- SnSiGe2O8 (P2/m): revTPSS (remark: doubtful: it includes the strain energy of another functional's geometry) ΔE_mix vs. P2/m SnSi3O8 and P2/m SnGe3O8 13.52 meV atom⁻¹
- tetragonal zirconium(IV) oxide: DFT-r2SCAN calculated E_gap 4.55 eV; vs observed: band gap 5.8 eV (tetragonal)
- ordered GeS0.5Te0.5(010) surface (Cm, monoclinic), slab thickness = 11.9 Å: DFT-HSE06 calculated E_gap 1.09 eV
- TaNb2N3 (Amm2, orthorhombic), point defect V_N (q = 0) (next to 2 Nb and 4 Ta), 30-atom host supercell: DFT-PBE N(E) within ~0.4 eV of EF 0.211 states/eV per atom